According to PBEsol, the Ag-Al-Cd compound Ag10AlCd (C2/m) has a formation energy of -0.05 eV per atom.
At the HSE06 level, indium at the aluminum position in niobium aluminum carbide (Nb4AlC2) (Cmcm) (1 out of 4) shows a density of states within about 0.4 eV of the Fermi level of 0.341 states/eV per atom.
According to r²SCAN-L, a neutral iridium monovacancy (next to 4 Ir and 6 Zn) in Sr-Ir-Zn compound SrIr5Zn7 (C2) (calculated in a cell of 26 atoms) has a density of states within about 0.4 eV of the Fermi level of 0.536 states/eV per atom.
At the r²SCAN+D4 level, silver at the copper position in B2 Cu2 S1 Se3 (C2) (1 out of 8) shows a substitution energy of 0.70 eV.
According to LDA, the (110) surface of Hf-Pt-Au compound HfPt2Au (P4/mmm) (t_film = 12.2 Å) has a work function of 5.17 eV.
At the PBEsol level, ruthenium at the iron position in Mn-Fe-Ga compound MnFe2Ga3 (Cmmm) (1 out of 12) shows a density of states within about 0.4 eV of the Fermi level of 0.688 states/eV per atom, a spin polarisation near the Fermi level of -1.50 %, a net spin moment of the cell of 0.924 μB and a largest spin moment on one atom of 2.635 μB.
According to GFN1-xTB (tight binding), platinum sulfide (Pt5S4) (P2_1/c) has a density of states within about 0.4 eV of the Fermi level of 0.359 states/eV per atom.
At the r²SCAN+D3(BJ) level, Pt3 S3 Se2 Te1 (Cm) shows a formation energy of -0.45 eV per atom.
At the r2SCAN level, the (101) surface of Fe-Pt-Pd compound FePt4Pd (P4/mmm) (t_film = 10.6 Å) shows a magnetic moment of 0.75 μB per atom.
At the rVV10 level, a two-dimensional (2D) nanosheet of molybdenum rhenium sulfide (Mo3Re2S10) (Cm) (1 ML) shows a cleavage energy of 0.48 J/m².
At the PBEsol+D3(BJ) level, a neutral native antimony interstitial in As2 In3 Sb1 (P-3m1) (calculated in a cell of 24 atoms) shows a density of states within about 0.4 eV of the Fermi level of 0.346 states/eV per atom.
At the PBEsol level, the (101) surface of YGeS (P4/nmm) (6.9 Å film) shows a computed smallest direct gap of 0.784 eV.
At the r2SCAN level, the Fe-Rh-Co-Ga compound FeRhCoGa (F-43m) (remark: doubtful: the average over energy may be far from the value at the Fermi level itself, and can even change the other way) shows a density of states within about 0.4 eV of the Fermi level of 0.233 states/eV per atom and a spin polarisation near the Fermi level of 46.99 %.
According to vdW-DF-cx, the (100) surface of Sn2HgBi2 (P4/mbm) (12.9 Å film) has a density of states within about 0.2 eV of the Fermi level of 0.373 states/eV per atom.
According to HISS, nickel at the cobalt position in Mn-Fe-Co compound Mn2Fe3Co (P3m1) (1 out of 6) has a density of states within about 0.4 eV of the Fermi level of 0.136 states/eV per atom, a spin polarisation near the Fermi level of 19.33 %, a net spin moment of the cell of 103 μB and a largest spin moment on one atom of 3.719 μB.
According to HSE06, the (010) surface of RhPtGe2 (Pmn21) (11.1 Å film) has a work function of 4.71 eV.